formula, symmetry, case, method, remark, result, experimental value
Co7Cu, "Imm2, orthorhombic", -, PBEsol, -, lattice parameter a 2.459 Å; lattice parameter b 15.95 Å; c lattice constant 4.277 Å; mass density 9.424 g/cm^3; average nearest-neighbour interatomic distance 2.427 Å, -
KMg4PAs2, "P4/mmm, tetragonal", -, PBEsol, -, hole conductivity effective mass (directional harmonic mean) 0.592 mₑ; Hill-averaged shear modulus GH 12.37 GPa; VRH-averaged elastic modulus E 32.50 GPa; elastic constant C11 86.76 GPa; elastic constant C12 14.19 GPa, -
Zr4WMn5, "P4/mmm, tetragonal", -, rev-vdW-DF2, doubtful: it includes the strain energy of another functional's geometry, ΔEf -0.08 eV per atom, -
BaAg2, "P6/mmm, hexagonal", -, RPA@r2SCAN, doubtful: it includes the strain energy of another functional's geometry, ΔEf -0.26 eV per atom, -
La3Pd4Ag4, "Immm, orthorhombic", on the lattice of La3Pd4Zn4, r2SCAN+D3(BJ)-ATM+SOC, -, electronic DOS in a window of about ±0.4 eV centered on the Fermi energy 0.448 states/eV per atom, -
selenious anhydride, "C2/c, monoclinic", -, HSE06+BSE, -, binding energy of the lowest Q = 0 exciton 1.456 eV; spectral position of the lowest-energy bright exciton 4.095 eV; BSE refractive index at 589 nm 2.221, SeO2 (P42/mbc): refractive index = 1.76 (at 589 nm)
Sn3Ge2Si3, P3m1, -, HSE06, -, electronic DOS in a window of about ±0.2 eV centered on the Fermi energy 0.113 states/eV per atom, -
Hf3MoN3, R3m, at 6 GPa, PET-MAD-S 1.6 (machine-learned potential), -, atomic volume 12.2 Å3/atom, -
TaPt2Ni, "I4/mmm, tetragonal", -, PBEsol, without LO-TO splitting, maximum zone-center phonon frequency (no LO-TO splitting) 199 cm⁻¹, -
C14H18Ag2Cl4N2, "C2/m, monoclinic", -, HSE06+D3, -, theoretical band gap 1.56 eV, -
C24H16F4I2N2, "P-1, triclinic", "+2.4% uniaxial strain along [010], other dimensions held", MS-PBEl, doubtful, CBM effective mass 6.91 mₑ, -
Sc5CuSe6S2, "R3m, rhombohedral", -, PBEsol, -, CBM effective mass 0.62 mₑ, -
NiPbH6, R-3m, -, optB88-vdW, -, CBM effective mass 0.38 mₑ, -
Cd5HgS5Te, P3m1, at 8 GPa, HSE06, -, theoretical band gap 0.50 eV, -
spinel lithium orthomolybdate, -, -, B3PW91, -, theoretical minimum vertical band gap 5.896 eV, -
Fe2Ga2O5, P-3m1, spins alternating (11-20) planes, vdW-DF-cx, doubtful: it includes the strain energy of another functional's geometry, ΔE relative to the FM-initialized calculation 155.3 meV per Fe atom, -